r2SCAN+rVV10 gives Fm-3m Ir2P(100) on Fm-3m MgO(100) (remark: this method failed a lab check: work of separation) a W<sub>sep</sub> of 1.17 J/m².
r2SCAN+rVV10 predicts that the TeO<sub>2</sub>(101) (paratellurite structure)–Au(001) interface (remark: this method failed a lab check: a work of adhesion's change between two substrates) has a W<sub>sep</sub> of 0.60 J/m², a work of adhesion (limited to the metal's work of cohesion) of 0.60 J/m² and a wetting angle θ of 125 °.
r2SCAN+rVV10 predicts that the tetragonal BaTe<sub>2</sub>(101)/defect chalcopyrite ZnAl<sub>2</sub>Se<sub>4</sub>(100) interface has a W<sub>sep</sub> of 0.63 J/m², a shortest distance across the interface of 2.59 angstrom and a potential step due to the interface dipole of -1.30 eV.
r2SCAN+rVV10 gives the rhombohedral MoS<sub>2</sub>(0001)/rhombohedral Al<sub>2</sub>O<sub>3</sub>(0001) interface a W<sub>sep</sub> of 0.47 J/m², a shortest distance across the interface of 2.73 angstrom and a potential step due to the interface dipole of -0.57 eV.
r2SCAN+rVV10 predicts that the hexagonal Ti<sub>2</sub>AlC(0001)/tetragonal V<sub>5</sub>Si<sub>3</sub>(101) interface has a W<sub>sep</sub> of 4.34 J/m², a shortest distance across the interface of 2.49 angstrom and a contact potential difference Φ(film) − Φ(substrate) of 0.47 eV.
r2SCAN+rVV10 predicts that Cmcm VB(111) on P-3m1 CaMg2As2(10-11) (remark: this method failed a lab check: work of separation) has a W<sub>sep</sub> of 1.66 J/m².
r2SCAN+rVV10 gives the hexagonal AlN(0001)B/hexagonal ZnO(0001)A interface, lattice match 3 a W<sub>sep</sub> of 4.74 J/m², a minimum film–substrate interatomic distance of 1.81 angstrom and an interface dipole barrier of 0.05 eV.
r2SCAN+rVV10 gives the orthorhombic Ca<sub>3</sub>SiO(110)/hexagonal MoS<sub>2</sub>(0001) interface a W<sub>sep</sub> of 0.83 J/m², a shortest distance across the interface of 2.34 angstrom and a potential step due to the interface dipole of -1.96 eV.
r2SCAN+rVV10 gives the Li<sub>2</sub>O(111) (antifluorite structure)–Ti(0001) interface (remark: this method failed a lab check: a work of adhesion's change between two substrates) a W<sub>sep</sub> of 1.15 J/m², a work of adhesion (limited to the metal's work of cohesion) of 1.15 J/m² and a wetting angle θ of 121 °.
r2SCAN+rVV10 gives the cubic GaN(110)/rhombohedral TlSbTe<sub>2</sub>(10-14) interface a W<sub>sep</sub> of 1.05 J/m², a shortest distance across the interface of 2.25 angstrom and a potential step due to the interface dipole of 0.56 eV.
r2SCAN+rVV10 gives Hf(0001) on Ga-ended Ti2GaC(0001) (211 MAX structure) (remark: this method failed its lab check) a W<sub>sep</sub> of 3.84 J/m² and a work of adhesion (limited to the metal's work of cohesion) of 3.84 J/m².
r2SCAN+rVV10 predicts that the orthorhombic Co<sub>2</sub>Si(100)/tetragonal Cu<sub>2</sub>ZnGeSe<sub>4</sub>(101) interface (remark: this method failed a lab check: work of separation) has a W<sub>sep</sub> of 2.81 J/m².